First-principles data

1. PbCdSn₂Se₄ in C2/m: vdW-DF3-opt2 (remark: doubtful: the gap is so narrow that the bands may be inverted) hole mass (harmonic mean over directions) 0.186 m_e
2. Ga₂AlB₂P₅ in Cm: r²SCAN hole mass (harmonic mean over directions) 0.385 m_e
3. In4Al3As2P5 in R3m: r²SCAN hole mass (harmonic mean over directions) 0.254 m_e
4. PbCaF4 in P4/mmm: GGA-PBEsol hole mass (harmonic mean over directions) 2.297 m_e, shear modulus (Hill average) 30.95 GPa, Young's modulus (Hill average) 82.23 GPa, elastic constant C11 114.3 GPa, elastic constant C12 62.43 GPa
5. BeZn3S4 in P-43m: WC hole mass (harmonic mean over directions) 0.447 m_e
6. BaSr₂CaSe₄ in P2/m: AM05 hole mass (harmonic mean over directions) 0.418 m_e
7. BePbZnCdS4 in I-4: WC hole mass (harmonic mean over directions) 0.513 m_e
8. Ag₂InAlTe₂Se₂ in P1: LDA hole mass (harmonic mean over directions) 0.138 m_e
9. CaY₄Se₇ in Cm: PBEsol+U hole mass (harmonic mean over directions) 0.517 m_e
10. Ca₃Sc₄O₉ in R3̄: r²SCAN hole mass (harmonic mean over directions) 1.184 m_e
11. BaMg₂S₃ in P3̄m1: vdW-DF-cx hole mass (harmonic mean over directions) 0.435 m_e
12. YTaN₂O in Pmc2₁: r²SCAN hole mass (harmonic mean over directions) 0.717 m_e